Within GGA-PBEsol, the (010) surface plane of orthorhombic Pd$_{4}$Au$_{3}$ [Immm] (3.9 Å thin film) is found to have a calculated band gap of 0.00 eV.
Within HSE, the (100) surface plane of orthorhombic RbIO$_{2}$F$_{2}$ (rubidium difluoroiodate) [Pca2$_{1}$] (4.2 Å thin film) is found to have a calculated smallest direct gap of 5.901 eV.
Within GGA-PBEsol, monoclinic LaPtGe$_{3}$ [P2/m] is found to have a lowest optical phonon at the zone centre (negative if imaginary) of -59.38 cm⁻¹.
A neutral Cu monovacancy (3-fold site) in rhombohedral MnCu$_{2}$TeO$_{6}$ [R3] (40-site supercell, all Δμ = 0 relative to the elemental phases) was studied in N12 (remark: doubtful: it includes the strain energy of another functional's geometry), where its formation energy equals -2.50 eV.
Within HSE, a neutral I monovacancy (site 2 of 4) in a sheet of ordered Zr$_{0.5}$Ti$_{0.5}$I$_{2}$ (cell size N$_{atoms}$ = 36) (remark: doubtful: the cells may be in different spin or electronic states, so their differences needn't come from the stated change) is found to have a calculated widest gap near the Fermi level of 0.853 eV.
The (110) surface plane of B1 indium(III) arsenide (8.0 Å thin film) was studied in r²SCAN, where its work function equals 4.87 eV. When InAs (F-43m) is measured, the work function is 4.9 eV (single crystal, (110) face, cleaved facet).
monoclinic SrTiF$_{5}$ [C2/c] was studied in LMBJ, where its largest spin moment on one atom equals 0.918 μB.
Ag substituting for Ta in Ta2Si [I4/mcm] (1 in 16) was studied in PET-MAD-S 1.6 (machine-learned potential), where its substitution energy equals 2.64 eV.
Within HSE, the (110) surface of Pd4Cu5 [I4/mmm] (17.0 Å film) is found to have a work function of 4.69 eV.
Within HSE, rhombohedral Ba$_{4}$SrCa$_{2}$ [R$\bar{3}$m] is found to have an elastic constant C33 of 27.81 GPa, an elastic constant C44 of 5.63 GPa and a Poisson's ratio (Hill average) of 0.237.
The (11-20) surface of La2CoMnO6 [R-3] (10.9 Å film) was studied in r²SCAN, where its electron affinity equals 4.41 eV.
A 2D form of monoclinic IrSnS$_{4}$ [P2/m] (layer count 2) was studied in HSE06+D3(BJ) (remark: doubtful: the cells may differ in a second way, such as a distortion that only some of them made, so their differences needn't come from the stated change), where its calculated band gap equals 1.12 eV.
cubic WPdNi$_{4}$ [F$\bar{4}$3m] was studied in HSE12, where its density of states within about 0.4 eV of the Fermi level equals 0.474 states/eV per atom.
hexagonal Ca$_{2}$LaGa$_{6}$ [P6/mmm] was studied in r²SCAN, where its elastic constant C33 equals 94.35 GPa, its elastic constant C44 equals 36.26 GPa, its Poisson's ratio (Hill average) equals 0.190, its longitudinal speed of sound in a polycrystal equals 4.897 km/s, its transverse speed of sound in a polycrystal equals 3.030 km/s and its elastic Debye temperature equals 348.3 K.
A (010) thin film of La$_{3}$Bi$_{7}$ (ca. 13 Å thick, outermost bismuth exchanged for tin) was studied in GGA-PBEsol (remark: doubtful), where its density of states within about 0.2 eV of the Fermi level equals 0.699 states/eV per atom.
Within HSE, tetragonal Na$_{3}$TaS$_{4}$ (sodium tetrathiotantalate) [I$\bar{4}$2m] is found to have a formation energy of -1.24 eV/atom.
Within LDA, Rh substituting for Ge in thortveitite-type In2Ge2O7 [C2/m] (1 in 8) is found to have a net spin moment of the cell of 1 μB and a largest spin moment on one atom of 0.552 μB.
A neutral P monovacancy (site 2 of 2) in monoclinic Al$_{3}$N$_{2}$P [Cm] (cell size N$_{atoms}$ = 36) was studied in r²SCAN+rVV10, where its calculated widest gap near the Fermi level equals 0.622 eV and its calculated gap between filled and empty levels equals 0.622 eV.
Within LDA, a (0001) thin film of CaAu$_{3}$Zn$_{3}$ (ca. 10 Å thick, in the ordered crystal's own setting) is found to have a work function of 3.66 eV.
Within r²SCAN, Hg-site In (site 4 of 4) in orthorhombic Hg$_{3}$Se$_{2}$Te [Pmm2] (1 of 12 replaced) is found to have a lattice constant a of 4.492 Å, a lattice constant b of 13.50 Å, a lattice constant c of 6.297 Å, a mean distance from the doped site to its 4 nearest neighbours of 2.659 Å and a change in volume per atom of 1.098 %.
monoclinic Mo$_{2}$SSe$_{2}$Te [C2/m] was studied in HSE06+D3, where its mean spacing of the layers equals 6.699 Å.
tetragonal VWSn [I4/mmm] was studied in HSE (remark: doubtful: the cell isn't fully relaxed), where its density of states within about 0.4 eV of the Fermi level equals 0.572 states/eV per atom.
Neutral antisite Al on the Ru sublattice (8-fold site) in rhombohedral Ru$_{3}$PtAl$_{4}$ [R$\bar{3}$m] (32-site supercell, all Δμ = 0 relative to the elemental phases) was studied in r²SCAN, where its formation energy equals 0.80 eV.
Within r²SCAN, the neutral Si self-interstitial in tetragonal La$_{8}$SiBi$_{5}$ [I$\bar{4}$] (cell size N$_{atoms}$ = 28) is found to have a density of states within about 0.4 eV of the Fermi level of 0.754 states/eV per atom.